Calculated properties

splitting of surface-bound HCOOH into surface-bound HCOO and H on the ruthenium (10-15) surface already carrying 1.8 cyclopentadienyl ligands per square nanometer, 1.69 nm² cell | rev-vdW-DF2 | O-H bond length in the transition state (breaking bond) 1.33 Å | abs(ν_imag) at the TS, rigid slab 1005 cm⁻¹ | net atomic Bader charges summed over the adsorbate in the transition state -0.38 e | zero-point energy correction to the forward activation energy -0.18 eV